First-principles data

Task: estimate the DFT (PBEsol) result for the (100) surface of In4AlN5 (I-4m2) (6.9 Å film) (remark: doubtful: the cells may differ in a second way, such as a distortion that only some of them made, so their differences needn't come from the stated change).
Answer: electron affinity (EA) 4.70 eV

Task: estimate the r2SCAN meta-GGA result for the trigonal GaBaGeH(112̄0) surface (No. 156) (6.5 Å thick film).
Answer: electron affinity (EA) 3.51 eV

Task: estimate the HSE06 hybrid DFT result for the (11-20) surface of Cd2SnS2Se (P3m1) (7.9 Å film).
Answer: electron affinity (EA) 3.64 eV

Task: estimate the r2SCAN+D3(BJ)-ATM result for the monoclinic TiScLa₂O₆(010) surface (No. 14) (11.3 Å thick film).
Answer: electron affinity (EA) 2.27 eV

Q: What does DFT-LDA give for a sheet of USb2O6 (C2/m) (1 layer)?
A: The electron affinity (EA) is 4.39 eV.

Task: estimate the r2SCAN meta-GGA result for the rhombohedral ordered In₀.₈Ga₀.₂As₀.₆Sb₀.₄(112̄0) surface (No. 160) (8.7 Å thick film).
Answer: electron affinity (EA) 3.94 eV

Task: estimate the optB88-vdW result for the (10-11) surface of BaCa2P2 (P-3m1) (3.6 Å film).
Answer: electron affinity (EA) 2.06 eV

Task: estimate the r2SCAN meta-GGA result for the rhombohedral cadmium sulphide(112̄0) surface (No. 160) (8.2 Å thick film).
Answer: electron affinity (EA) 4.12 eV
In experiments on CdS (P63mc), the electron affinity is 4.5 eV (approximate value).

Task: estimate the DFT (PBEsol) result for the (11-20) surface of MgHgI2 (R-3m) (10.2 Å film).
Answer: electron affinity (EA) 3.39 eV

Task: estimate the vdW-DF3-opt1 result for the (11-20) surface of TiSi2C3 (P3m1) (9.4 Å film).
Answer: electron affinity (EA) 4.12 eV

Q: What does r2SCAN+D3(BJ)-ATM give for the monoclinic CdLiRbS₂(010) surface (No. 12) (4.2 Å thick film)?
A: The electron affinity (EA) is 2.13 eV.

Q: What does HSE06 hybrid DFT give for the tetragonal GaZn₂AgO₄(100) surface (No. 121) (9.6 Å thick film)?
A: The electron affinity (EA) is 5.71 eV.

Q: What does HSE06 hybrid DFT give for the hexagonal lead(II) selenide(101̄0) surface (No. 194) (7.3 Å thick film)?
A: The electron affinity (EA) is 4.07 eV.
Measurements on PbSe (Fm-3m) find an electron affinity of 4.2 eV.

Q: What does LAK give for the (010) surface of Cs2PdSb2 (Cmcm) (7.5 Å film)?
A: The electron affinity (EA) is 1.28 eV.

Q: What does DFT-LDA give for a 2D form of rhombohedral SnZrHfS₆ (No. 146) (1 layer thick)?
A: The electron affinity (EA) is 6.14 eV.

Task: estimate the r2SCAN+D3(BJ)-ATM result for the hexagonal HgCaO₂(112̄0) surface (No. 194) (7.1 Å thick film).
Answer: electron affinity (EA) 2.29 eV